Calculated properties

formula  case  theory  remark  result
4H-SiC(0001), with one H on each top Si atom, after replacing 1.0 H per nm² by Cl  reaction H(surface) + HCl(g) → Cl(surface) + H2(g), 0.98 nm² cell  RPBE//r²SCAN+rVV10  r2SCAN+rVV10 missed its lab check on metals; on the hexagonally stacked one of this polytype's two terraces  mean reaction energy (from zero up to this coverage) -0.62 eV
initially clean Si(111)-(2×2) adatom–rest-atom surface after adsorption of 3.9 Br atoms per nm²  reaction Br(g) → Br(surface), 1.53 nm² cell  rev-vdW-DF2//r²SCAN+rVV10  r2SCAN+rVV10 missed its lab check on metals  mean reaction energy (from zero up to this coverage) -3.45 eV
fluorinated anatase TiO<sub>2</sub> (101) surface bearing 5.2 terminal F/nm² and 5.2 bridging F/nm², after 5.2 O/nm² were each substituted by 2 F  reaction O(surface) + F2(g) → 2 F(surface) + 1/2 O2(g), 1.16 nm² cell  RPBE//r²SCAN+rVV10  not checked against measurements; a rebuilt layer, which a real surface needn't reach  mean reaction energy (from zero up to this coverage) -4.00 eV
hydroxylated rutile SnO<sub>2</sub>(110) bearing 4.7 terminal and 4.7 bridging OH nm⁻², in which Br has replaced 0.8 OH nm⁻²  reaction OH(surface) + HBr(g) → Br(surface) + H2O(g), 1.29 nm² cell  rev-vdW-DF2//r²SCAN+rVV10  not checked against measurements; sensitive to the slab's thickness  mean reaction energy (from zero up to this coverage) -0.46 eV
clean TiN(100) surface after uptake of 5.6 S atoms/nm²  reaction H2S(g) → S(surface) + H2(g), 0.71 nm² cell  RPBE//r²SCAN+rVV10  not checked against measurements; a rebuilt layer, which a real surface needn't reach  mean reaction energy (from zero up to this coverage) -0.20 eV
W(100) surface carrying 5.0 adsorbed fluorine atoms per nm², with no termination before adsorption  reaction 1/2 F2(g) → F(surface), 0.80 nm² cell  RPBE//r²SCAN+rVV10  r2SCAN+rVV10 missed its lab check; r2SCAN+rVV10's magnetism here may be an artefact  mean reaction energy (from zero up to this coverage) -4.31 eV; mean reaction energy (from 2.5 per nm² up to this coverage) -4.28 eV
Nb(110) surface carrying 6.5 adsorbed bromine atoms per nm², with no termination before adsorption  reaction 1/2 Br2(g) → Br(surface), 0.92 nm² cell  RPBE//r²SCAN+rVV10  r2SCAN+rVV10 missed its lab check  mean reaction energy (from zero up to this coverage) -2.56 eV; mean reaction energy (from 4.3 per nm² up to this coverage) -2.33 eV
β-phase Si<sub>3</sub>N<sub>4</sub>(10-10) with 4.5 NH<sub>2</sub> and 4.5 NH per nm² and 4.5 HF per nm² adsorbed on it  reaction HF(g) → HF(surface, split or whole), 1.32 nm² cell  RPBE//r²SCAN+rVV10  not checked against measurements  mean reaction energy (from zero up to this coverage) -1.23 eV; mean reaction energy (from 3.0 per nm² up to this coverage) -1.20 eV
9.8 H atoms nm⁻² on initially bare Si<sub>0.5</sub>Ge<sub>0.5</sub>(100) with p(2×2) buckled dimers  reaction 1/2 H2(g) → H(surface), 1.23 nm² cell  r²SCAN+rVV10  this method missed its lab check on metals; a rebuilt layer, which a real surface needn't reach; one random arrangement of the alloy  mean reaction energy (from zero up to this coverage) -0.59 eV; mean reaction energy (from 8.2 per nm² up to this coverage) -0.08 eV
restructured hydroxylated hexagonal La<sub>2</sub>O<sub>3</sub>(0001) carrying OH, following ligand exchange of 5.0 OH nm⁻² for Br  reaction OH(surface) + HBr(g) → Br(surface) + H2O(g), 1.20 nm² cell  RPBE//r²SCAN+rVV10  not checked against measurements; a rebuilt layer, which a real surface needn't reach  mean reaction energy (from zero up to this coverage) -0.81 eV; mean reaction energy (from 2.5 per nm² up to this coverage) -0.51 eV
initially bare ZrN(100), after replacing 1.2 N per nm² by O  reaction N(surface) + 1/2 O2(g) → O(surface) + 1/2 N2(g), 0.84 nm² cell  rev-vdW-DF2//r²SCAN+rVV10  not checked against measurements  mean reaction energy (from zero up to this coverage) -1.96 eV
initially bare monoclinic WO3(001), after adsorbing 1.8 HBr per nm²  reaction HBr(g) → HBr(surface, split or whole), 1.08 nm² cell  rev-vdW-DF2//r²SCAN+rVV10  not checked against measurements  mean reaction energy (from zero up to this coverage) -0.80 eV; mean reaction energy (from 0.9 per nm² up to this coverage) -1.00 eV